Task: estimate the r2SCAN+rVV10 result for Au2SnTe3 (Imm2).
Answer: occupied Te 5s band centre relative to E_F -12.07 eV, Te 5p orbital occupancy per atom 4.3 and occupied Te 5p band centre relative to E_F -3.61 eV

Q: What does r2SCAN+rVV10 give for C5H6N6S4 (P-1, No. 2)?
A: The stiffness matrix element C11 is 26.7 GPa, the stiffness matrix element C12 is 12.2 GPa, the stiffness matrix element C13 is 15.4 GPa, the stiffness matrix element C22 is 19.3 GPa, the stiffness matrix element C23 is 5.0 GPa and the stiffness matrix element C33 is 38.9 GPa.